First-principles data

Crystal & Space group & Functional & Formation energy referenced to the R-3c phases of In$_2$O$_3$ and Ga$_2$O$_3$ [meV atom⁻¹] \\
\hline
InGaO$_3$ & #161 & MACE-MPA-0+D3(BJ) (machine-learned potential) & 20.37 \\